crystal, case, theory, R_Sc–N (reacting bond in reactant 1) [Å], Mayer bond order of the first reactant's reacting scandium–nitrogen bond, first reactant's Hirshfeld charge on scandium [e], length of the reacting H–O bond in the second reactant [Å], Mayer bond index for the H-O bond that reacts in the second reactant
gas-phase protolysis Sc(Me-amd)3 + H2O2 → Sc(Me-amd)2(OOH) + HMe-amd, "HMe-amd: N,N'-dimethylacetamidine, Me-amd: N,N'-dimethylacetamidinate", ωB97X-D3(BJ), 2.18, 0.99, 0.50, 0.97, 0.98